MnCoPdNi intermetallic in P42/mmc | PBEsol | DOS near EF (about ±0.4 eV) 1.285 states/eV per atom | spin polarization around the Fermi energy -3.09 % | largest atomic spin magnetic moment 3.125 μB
Ga5InSe3Te3, neutral V_Se (site 1 of 3) in a sheet, 36-atom cell | r2SCAN (remark: doubtful) | electron affinity χ 3.60 eV
Li2CaGe in Fm-3m, (110) surface, 6.9 Å film | LDA | DOS near EF (about ±0.2 eV) 0.265 states/eV per atom
Zr3Se4Te2, S substituting for Te in a sheet, 25% S | LDA | calculated HOMO-LUMO energy gap ΔEHL 0.079 eV
ordered InSe0.75S0.25 in P63mc, Cl_S, 1 in 6 | PET-OMat-S (machine-learned potential) (remark: doubtful: it includes the strain energy of another functional's geometry) | substitution energy -0.04 eV
lanthanum silver aluminum germanide (La3AgAl3Ge2) in P31m, neutral Ge_Al, 27-atom cell, from the pure elements | r²SCAN+D3(BJ)-ATM+SOC (remark: doubtful: it includes the strain energy of another functional's geometry) | defect formation energy -0.15 eV
Pt2CuAl in P4/mmm, In substituting for Cu, 1 in 8 | LDA | DOS near EF (about ±0.4 eV) 0.220 states/eV per atom
tantalum ruthenium silicide (TaRu5Si4) in P4/mmm, (101) face, 11.4 Å film | r²SCAN+rVV10+SOC | DOS near EF (about ±0.2 eV) 0.388 states/eV per atom
SSc4Se3Te2 in Cm | LDA (remark: doubtful: the gap is so narrow that the bands may be inverted) | conduction-band effective mass 0.45 m0
TaMo2W6 intermetallic in Imm2 | SevenNet-0 (machine-learned potential) | Hill shear modulus 29.41 GPa | aggregate Young's modulus Y (VRH) 85.12 GPa | ω_max(Γ) of the simulation cell 181.1 cm⁻¹ | TaW8–TaMo8 mixing energy (I4/mmm endmembers as reference) -4.950 meV per atom | ν (Hill average) 0.447 | longitudinal wave speed cL in a polycrystal 4.291 km/s
ordered Sn0.5Ge2.5C in Cm, P_C (next to 4 Ge), 1 in 8 | PBEsol (remark: doubtful: it relaxed to a cell whose proportions differ from the given one's by over 8%) | DOS near EF (about ±0.4 eV) 0.124 states/eV per atom
CaCl2CsH in P4/mmm | HSE06 | c44 15.21 GPa | ν (Hill average) 0.244 | longitudinal wave speed cL in a polycrystal 3.975 km/s | polycrystalline shear wave velocity 2.313 km/s | θD from the mean sound velocity 252.0 K
YPt2Ge2 in P4/nmm, neutral Ge vacancy (5-fold site), 30-atom cell, from the pure elements | PET-OMat-S (machine-learned potential) | defect formation energy 2.11 eV
GaInSTe in P-3m1, free-standing 2D crystal, 3 layers | rVV10 (remark: doubtful) | work function 5.36 eV
scandium indium nitride (Sc2InN) in Cmcm | BLYP (remark: doubtful: it includes the strain energy of another functional's geometry) | formation enthalpy -1.09 eV atom⁻¹
ZrAgSn2 intermetallic in P4/mmm | LDA | DOS near EF (about ±0.4 eV) 0.532 states/eV per atom
Bi4Ca4Cs2KRb in I4mm | r2SCAN | volume 44.0 Å^3/atom
molybdenum nickel phosphide (MoNiP) in Pnma | vdW-DF2 (remark: doubtful: it includes the strain energy of another functional's geometry) | formation enthalpy -0.17 eV atom⁻¹
CaPd2Sn in P63/mmc, (10-10) surface, 3.9 Å film | r2SCAN | work function 3.38 eV
potassium lithium copper chloride (KLiCu2Cl4) in I222, (100) face, 12.7 Å film | HSE06 | surface energy σ 0.26 J/m^2
ordered InP0.8Sb0.2 in I-4 | MACE-MPA-0 (machine-learned potential) | volume 28.2 Å^3/atom
CaLa2NSb in P4/mmm, neutral O_i, 30-atom cell, from the pure elements | HSE06 (remark: doubtful: it includes the strain energy of another functional's geometry) | defect formation energy -3.50 eV
hafnium copper carbide (Hf3CuC) in Cmcm, (110) face, 9.5 Å film | PBEsol | surface energy σ 2.52 J/m^2
Ag2GeHgS3Te in Cm, Bi_Te, 1 in 4 | HSE06 | calculated largest gap near EF 0.517 eV | calculated HOMO-LUMO energy gap ΔEHL 0.517 eV | M_tot per cell 1 μB | largest atomic spin magnetic moment 0.294 μB